First-principles data

1. pristine Mo(100) after an uptake of 1.3 N atoms nm⁻², recoil ejection of MoN from the surface, kick along the outward normal to the group MoN as a whole with ligands that it shared with its neighbours, which has 9 Mo-Mo and 4 N-Mo bonds to the surface and whose Mo lies 0.60 Å below the highest atom, 0.79 nm² cell at 0 K, one trajectory after a recoil of 8.047 eV, the departing fragment being the kicked atoms with any ligands that hung on them, less any that have broken away: r²SCAN molecular dynamics magnetic moment within the departing fragment's atomic spheres (at 190.84 fs) 4.54 μB, magnetic moment within the departing fragment's atomic spheres (at 202.06 fs) 4.55 μB
2. the aqueous cleavage of the Si-Si bond of SiF3-SiH2F (a cluster model of silicon) by OH⁻, 3 further explicit waters, etchant at 1 mol/L, an alternative to the lowest path found, associative path: ωB97M-V/SMD//B3LYP-D4 (remark: this method missed its lab check; rough, as a constrained structure stands in for a saddle) Gibbs energy barrier at 25 °C (largest rise from the reactants or any minimum reached first) 77.5 kJ/mol
3. a-In-Ga-O (cation ratio In:Ga = 2:1), O atom (bonded to 2 In and 2 Ga at 1.91 to 2.26 Å), defect-free, quenched sample 7: DFT (r2SCAN) (remark: such values missed their lab check; a learned potential made the glass) quadrupole coupling C_Q of ¹⁷O -1.49 MHz, field-gradient asymmetry η 0.50
4. InGaZnO$_{4}$ [P2/m], zinc–vacancy defect pair (ZnGa–VGa), with its cations ordered, net spin 3 μB at charge +1 and 2 μB at charge 0, in a metastable form at charge +1: hybrid DFT (HSE06) (remark: the same atoms are lower as another defect) mass-weighted displacement ΔQ between the charge states (+1/0) 2.77 amu^½ Å, largest displacement of an atom between the charge states (+1/0) 0.19 Å
5. interstitial Ag in amorphous Zn$_{2}$SiO$_{4}$, mean over cells' lowest sites: PBEsol on r²SCAN geometries (remark: not checked against measurements; a learned potential made the glass; a charge between them is left out, as it didn't stay on the guest) transition level above valence band (+1/-1) 2.20 eV
6. alpha-Al$_{2}$O$_{3}$, gallium–magnesium defect pair (GaAl–MgAl), charge 0, spin 1/2, about C1 symmetry, nucleus: O with 3 Al at 1.86 to 1.95 Å and 1 Ga at 2.08 Å, 2.54 Å from the atom with the most spin: hybrid DFT (HSE06) net p spin on the atom (in its PAW sphere) 0.045 electrons
7. a Si dangling bond (backed by three O) near the interface of nitrided SiO2 on Si0.75Ge0.25(110) strained to Si, 6.1 Å into the amorphous SiO2 from interface 1, total charge 0, reaction: Si• + HF → Si-F + H: RPBE (remark: one path at one site in one model; not checked against measurements) reaction energy from separated reactants to separated products -0.63 eV
8. wurtzite GaN [P63mc], Sc on Ga's site next to interstitial N, net spin 1 μB at charge 0 and 0 μB at charge -1: hybrid DFT (HSE06) (remark: such energies were too low in their lab check) vertical photoionization energy (electron release from charge -1) 1.78 eV, vertical emission energy if radiative (hole capture at charge -1) 1.43 eV
9. Si(NH$_{2}$)$_{3}$-NH$_{2}$ + HF reaction in water (Si–N bond breaking, silicon nitride cluster model), 6 further explicit waters, etchant at 1 mol/L, an alternative to the lowest path found, associative path: ωB97M-V/SMD//B3LYP-D4 (remark: this method missed its lab check; ωB97M-V's Si-N barriers are far below those from measured etch rates) Gibbs energy barrier at 25 °C (largest rise from the reactants or any minimum reached first) 28.4 kJ/mol
10. Rh(PF$_{3}$) adsorbed on Rh(111) already carrying 6.0 P adatoms per square nanometre, 1.01 nm² cell: rev-vdW-DF2 net Bader charge on the adsorbate 0.00 e, work function change on adsorption 0.09 eV, highest harmonic wavenumber of the adsorbate 833 cm-1
11. hydroxyl-terminated monoclinic HfO$_{2}$($\bar{1}$11) (2.3 terminal + 2.3 bridging OH per nm²), ordered monolayer of the silanetriol C8H20O3Si (O-H* + R-Si(OH)3 → O-Si(OH)2R* + H2O, R = octyl), 4.58 molecules per nm², 2 per cell: optB88-vdW on rev-vdW-DF2 geometries (remark: not checked against measurements; the silanes aren't cross-linked) reaction energy per molecule (from the uncoated surface and the gas, negative if favourable) -1.94 eV
12. rutile GeO$_{2}$, substitutional iron on the germanium site (FeGe), charge -1, spin 5/2, about D2h symmetry: r²SCAN on HSE06 geometries net spin on all the Fe atoms 4.20 electrons, net spin on all the Ge atoms 0.04 electrons, net spin on all the O atoms 0.76 electrons
13. MoC [P$\bar{6}$m2], dissolved Mn, rich limits set by the pure elements or spontaneous vacancies, ignoring other compounds: DFT (r2SCAN) (remark: not checked against measurements) equilibrium activation energy of diffusion as an interstitial, from its most stable site (Mo-rich) 6.28 eV, equilibrium activation energy of diffusion as an interstitial, from its most stable site (C-rich) 6.71 eV
14. ZrO$_{2}$ (polar orthorhombic Pca2₁) doped with Sr on 6.25% of the cation sublattice and charge-balanced by vacancies on 3.12% of O sites, (001) film at -2% biaxial strain, one quasi-random Zr30Sr2O62 cell, lowest unconstrained path found for polarization reversal in 32 formula units: HSE06 on r²SCAN+rVV10 geometries (remark: not checked against measurements; the path passes a structure below both polar states) switching barrier 13.6 meV per formula unit
15. reaction AlH2(dmap)* → AlH(dmap)* + H* on Al-terminated NiAl(100), dmap: 1-dimethylamino-2-propoxide: harmonic transition-state theory on rev-vdW-DF2 (remark: this method missed its lab check on barriers) log10 of the forward rate constant in s⁻¹ (200 °C) 8.2, log10 of the forward rate constant in s⁻¹ (300 °C) 9.1, log10 of the forward rate constant in s⁻¹ (400 °C) 9.8, log10 of the backward rate constant in s⁻¹ (300 °C, per site at unit coverages) 9.6, log10 of the reaction probability per collision from the gas (300 °C) 0.0
16. gaseous BH(NEtMe), name: (ethylmethylamido)hydridoboron: binary-encounter-Bethe (BEB) theory on G0W0 levels//ωB97X-D3(BJ) (remark: this method missed its lab check) peak total electron-impact ionization cross section 13.6 Å²
17. Hf$_{0.5}$Zr$_{0.5}$O$_{2}$ (polar orthorhombic Pca2₁) doped with Sr on 6.25% of the cation sublattice and charge-balanced by vacancies on 3.12% of O sites, clamped to the polar phase's (001) plane at +2% biaxial strain, in its own lowest orientation, one quasi-random Hf15Zr15Sr2O62 cell: HSE06 on r²SCAN+rVV10 geometries (remark: not checked against measurements) calculated band gap (counting any defect levels) 5.12 eV
18. α-cristobalite SiO2(101) with 4.9 OCH3 per nm², surface C atom (bonded to 2 H and O, and to O of the adsorbate; 0.1 Å below the adsorbate-free surface's top heavy atom) beside reacted atomic O (turned into OH (with H from the slab, on C)), coverage 0.61 per nm²: r²SCAN ΔSCF on r²SCAN+rVV10 geometries (remark: its lab check passed, but had no case like this; other products may be lower) core-level C 1s binding energy (from the vacuum level of the adsorbate-free surface, calibrated to one measured line) 292.58 eV
19. interstitial oxygen near the interface between amorphous Al$_{2}$O$_{3}$ and the underlying amorphous InGaZn$_{4}$O$_{7}$, 0.1 Å into the amorphous Al2O3 from interface 1, bonded to 2 O at charge +2, bonded to 2 Al + 3 Zn at charge -2, Fermi level at the VBM of amorphous InGaZn4O7, against O2 molecules: hybrid DFT (HSE06) (remark: one site in one model; not checked against measurements) formation energy (charge +2) -0.04 eV
20. ZrO$_{2}$ in the tetragonal P42/nmc structure with Ga replacing 12.5% of the cations, charge-balanced by vacancies on 3.12% of the O sites, clamped to the polar phase's (111) plane at +2% biaxial strain, in its own lowest orientation, one quasi-random Zr28Ga4O62 cell: DFT (r2SCAN) (remark: the same calculation in r2SCAN+rVV10 missed its lab check; the polar phase is strongly distorted; the tetragonal cell is distorted, and is tetragonal only on average) energy relative to the polar Pca21 film -24.6 meV per formula unit
21. a-Ga-Zn-O (cation ratio Ga:Zn = 1:5), Zn atom (bonded to 3 O and 1 H; to 4 O without the defect; 1.68 Å from the defect) at an O vacancy with one H 2.1 Å away (charge -1; as H on metal; the missing O was bonded to 1 Ga and 2 Zn; the metals nearest to the vacant site are Ga at 1.4 Å, Zn at 1.7 Å, Zn at 1.7 Å, Zn at 2.9 Å and Ga at 3.2 Å): HSE06 on r²SCAN geometries (remark: such values missed their lab check; a learned potential made the glass; metals trap two of the electrons, and in HSE06 such forms are almost never as stable as charge +1; the sign means little, as η is near 1) quadrupole coupling C_Q of ⁶⁷Zn -21.4 MHz
22. hydroxylated hexagonal La2O3(0001), with 10.0 OH per nm², surface O atom (bonded to 5 La; 3.3 Å below the adsorbate-free surface's top heavy atom) beside reacted F2 (split into 2 × F (on La)), coverage 0.83 per nm²: r²SCAN+rVV10 (remark: one of several forms of this termination; the surface is metastable, as it has a lower form; other products may be lower) shortest bond length O-La 2.42 Å, longest bond length O-La 3.07 Å
23. cubic TaC, substitutional phosphorus on the tantalum site (PTa): DFT (r2SCAN) (remark: not checked against measurements) relaxation volume -3.0 Å³, slope of the formation energy with tensile biaxial strain in the (001) plane 105 meV/%, slope of the formation energy with tensile strain under uniaxial stress along [100] 45 meV/%
24. gaseous Cr(CO)4(N2), name: tetracarbonyl(dinitrogen)chromium: ωB97M-V//ωB97X-D3(BJ) change in the anion's energy on relaxing from the neutral's geometry -0.21 eV